First-principles data

We ran r²SCAN on an O atom (bonded to 1 In and 2 Ga; 3.01 Å from the defect) at an O vacancy holding two H (charge +2; as one H on metal and a hydroxyl; the missing O was bonded to 1 In, 1 Ga and 1 Zn; nearest metals Ga at 1.8 Å, In at 2.1 Å, Zn at 2.6 Å, Ga at 3.1 Å and Zn at 3.8 Å) in low-density amorphous InGaZnO₄ (4.75 g/cm³) (remark: such values missed their lab check; a learned potential made the glass) and found that its quadrupole coupling C_Q of ¹⁷O is 4.94 MHz and its field-gradient asymmetry η is 0.24.